First-principles data

r2SCAN run on diffusion of the W vacancy in bulk C11b WSi2 (remark: not checked against measurements) finished: activation barrier for migration = 6.40 eV
r²SCAN ΔSCF on HSE06 geometries run on Si(001)/SiO₂/HfO₂ stack, O atom (bonded to 2 Si at 1.64 to 1.66 Å with an angle of 140°; 5.8 Å from the defect's centre; 1.0 Å into the amorphous SiO2 from the Si/SiO2 interface at the channel's upper face) at interstitial H (charge +1; 0.9 Å into the Si from the Si/SiO2 interface at the channel's upper face) in a stack (remark: atoms' shifts narrowly missed their lab check; one small model of the interface) finished: XPS binding-energy shift of O 1s from the same atom's defect-free value = 0.22 eV
RPBE//r²SCAN+rVV10 run on α-AlF3(01-12) at its sixfold site, ligand transfer F* + SiCl4 → Cl* + SiFCl3, which hands Cl to a top Al atom (originally bonded to 6 F; already with 1 Cl in place of as many F), 1.92 nm² cell (remark: not checked against measurements) finished: E_ads before reaction (negative = bound) = 0.33 eV, energy of the adsorbed product state with respect to the separated reactants = 1.21 eV, energy of reaction from isolated reactants to desorbed products, with the surface in its most stable structure found = 0.70 eV
HSE06 run on an O vacancy near the interface of amorphous SiO2 on amorphous InGaZnO4, 2.2 Å into the amorphous InGaZnO4 from interface 2, at a site bonded to 1 Ga + 2 Zn (remark: one site in one model; a metastable level; the glass itself may hold the carrier; this method missed its lab check; includes rebonding) finished: E − E_V of amorphous InGaZnO₄ for the vertical +1 → 0 transition = 3.11 eV, reorganization energy in the final charge state, q = +1 → 0 = 1.01 eV, E − E_V of amorphous InGaZnO₄ for the vertical 0 → +1 transition = 0.21 eV, reorganization energy in the final charge state, q = 0 → +1 = 1.89 eV, configuration-coordinate difference ΔQ between the +1 and 0 charge states = 22.5 amu^½ Å